tetragonal FeCo3Al4 (space group P4/mmm, no. 123), Pd replacing Co (Pd_Co) (site 2 of 2), 1-in-12 replacement | mBEEF (remark: doubtful: it includes the strain energy of another functional's geometry) | substitution energy E_sub -0.63 eV
skutterudite iridium triarsenide, Pb replacing As (Pb_As), 1-in-24 replacement | r2SCAN meta-GGA | lattice parameter a 8.565 Å | average distance from the dopant site to its 4 nearest neighbors 2.659 Å | ΔV_atom/V_atom 1.819 %
orthorhombic RbTe (space group Pbam, no. 55), Ca replacing Rb (Ca_Rb), 1-in-16 replacement | DFT-LDA | net spin magnetisation per cell 0.905 Bohr magnetons | maximum atom-resolved spin moment 0.170 Bohr magnetons
rhombohedral Au2CuSn (space group R3m, no. 160), Li replacing Au (Li_Au) (10-fold site), 1-in-16 replacement | r2SCAN meta-GGA | electronic density of states near the Fermi level (within about 0.4 eV) 0.303 states/eV per atom
monoclinic Sr2Bi2O5 (space group P21/c, no. 14), neutral Bi vacancy (V_Bi), 36-site supercell | r2SCAN meta-GGA | net spin magnetisation per cell 1 Bohr magnetons | maximum atom-resolved spin moment 0.873 Bohr magnetons
trigonal Rb2RhF6 (space group P-3m1, no. 164), (11-20) surface plane, d_slab = 5.9 Å | r2SCAN meta-GGA | theoretical bandgap energy 0.64 eV
YCrPt6 (space group P4/mmm), Au substituting for Pt (next to 8 Pt and 4 Y), 1 in 24 | DFT (PBEsol) | electronic density of states near the Fermi level (within about 0.4 eV) 0.913 states/eV per atom | electron spin polarization in an energy window around EF 47.75 % | net spin magnetisation per cell 9.105 Bohr magnetons | maximum atom-resolved spin moment 2.616 Bohr magnetons
Co2Ga2Ge (space group P-3m1), (10-10) surface, 3.4 Å film | HISS+SOC (remark: doubtful: it includes the strain energy of another functional's geometry) | surface energy σ 1.80 J m-2
tetragonal Ta2MoGa2 (space group P4/mbm, no. 127) | DFT (PBEsol) | atomic volume 15.7 Å³ per atom
ScTi5Co6 (space group C2/m), Hf substituting for Ti (site 2 of 3), 1 in 10 | r2SCAN meta-GGA (remark: doubtful: two programs disagree under PBEsol) | net spin magnetisation per cell 9.263 Bohr magnetons
trigonal Ru2Co (space group P-3m1, no. 164), Pd replacing Ru (Pd_Ru), 1-in-18 replacement | r²SCAN+rVV10 (remark: doubtful: it includes the strain energy of another functional's geometry) | substitution energy E_sub -0.07 eV
rhombohedral Ba2LaTaO6 (space group R-3, no. 148), Bi replacing Ba (Bi_Ba), 1-in-6 replacement | r²SCAN+rVV10 | net spin magnetisation per cell 1 Bohr magnetons | maximum atom-resolved spin moment 0.250 Bohr magnetons
monoclinic La4Ir2Rh (space group C2/m, no. 12) | r²SCAN+D3(BJ) | atomic volume 28.0 Å³ per atom
tetragonal Ti3Sn (space group I4/mmm, no. 139), (1 0 0) surface plane, d_slab = 8.0 Å | r2SCAN meta-GGA | surface energy σ 1.73 J m-2
Sn3Si2 (space group Imma) | GFN1-xTB (tight binding) | bulk modulus B0 66 GPa
ZrS3, sheet | HSEsol | electron affinity 4.67 eV
YGe2TaO8 (space group I-4m2), Zr substituting for Y, 1 in 4 | LAK | net spin magnetisation per cell 1 Bohr magnetons | maximum atom-resolved spin moment 0.201 Bohr magnetons
UO3 (space group P212121), (100) surface, 13.0 Å film | r²SCAN+SOC | VBM depth below vacuum 6.97 eV
monoclinic La2Rh2In3 (space group C2/m, no. 12), (1 0 0) surface plane, d_slab = 4.7 Å | r²SCAN+SOC | electronic density of states near the Fermi level (within about 0.2 eV) 0.731 states/eV per atom
hexagonal LaAu2In (space group P63/mmc, no. 194) | DFT (PBEsol) (remark: without LO-TO splitting) | top zone-centre optical mode 130 1/cm
trigonal CsCaSbBr6 (space group P312, no. 149) | DFT (PBEsol) | shear modulus (VRH average) 3.71 GPa | isotropic Young's modulus in the Voigt–Reuss–Hill (VRH) scheme 9.99 GPa | C11 20.30 GPa | C12 12.22 GPa | C13 8.28 GPa
L21 GdPd2In, Ca replacing Gd (Ca_Gd), 1-in-8 replacement | r2SCAN meta-GGA | substitution energy E_sub 0.45 eV
orthorhombic Rb2Mn3Se4 (space group Ibam, no. 72), neutral Rb self-interstitial (Rb_i), 36-atom supercell, elemental reference states | r2SCAN meta-GGA (remark: not the ground state) | ΔEf 1.29 eV
ScSe2, (001) slab, approximately 10 Å thick, with S on the outermost Se sites | HSE06 hybrid DFT | theoretical smallest direct gap 2.207 eV